{"formula": "non-crystalline InGaZnO4", "case": "O atom (bonded to 4 In; 3.59 Å from the defect) at an O vacancy (charge 0; the missing O was bonded to 1 In and 2 Zn; nearest metals Zn at 1.9 Å, In at 1.9 Å, Zn at 2.3 Å, Ga at 2.8 Å and Ga at 3.0 Å)", "xc": "r2SCAN meta-GGA", "remark": "such values missed their lab check; a learned potential made the glass", "¹⁷O C_Q [MHz]": 3.50, "quadrupolar asymmetry": 0.24}